adsorbate-free GaN(10$\bar{1}$0) at an in-plane lattice strain of −3.0%, reaction NH3(g) → NH2* + H* (dissociative adsorption; NH2 goes to the Ga atom and H to the N atom) at two bonded surface atoms (bare Ga and bare N), surface cell area 1.24 nm² | r²SCAN+rVV10 | QTAIM (Bader) charge of the reacting Ga atom at the transition state 1.70 e | QTAIM (Bader) charge of the reacting H atom at the transition state 0.50 e
otherwise H-covered GaN(0001), reaction NH2* + H* → NH3(g) (recombinative desorption) at two neighbouring top atoms (Al-NH2 and Ga-H), H on three top atoms in four, 1.05 nm² cell | r²SCAN+rVV10 | QTAIM (Bader) charge of the reacting Ga atom at the transition state 0.95 e | QTAIM (Bader) charge of the reacting Al atom at the transition state 2.50 e | QTAIM (Bader) charge of the reacting H atom at the transition state 0.11 e | QTAIM (Bader) charge of the reacting N atom at the transition state -1.38 e
clean GaN(11$\bar{2}$0) surface, reaction Zn (adatom) + Ga (top layer) → Zn (top layer) + Ga (adatom) (an adatom's exchange into the top layer), surface cell area 1.14 nm² | r²SCAN+rVV10 | QTAIM (Bader) charge of the reacting Ga atom at the transition state 0.71 e | QTAIM (Bader) charge of the reacting Zn atom at the transition state 0.95 e